DFT results

ZrTe2 in Pa-3 / DFT (LDA) (remark: doubtful: it includes the strain energy of another functional's geometry) / energy per atom referenced to the R-3m structure: 270.2 meV per atom
sodium oxide in P6<sub>3</sub>mc / DFT (LDA) (remark: doubtful: it includes the strain energy of another functional's geometry) / energy per atom referenced to the R-3m structure: 4.67 meV per atom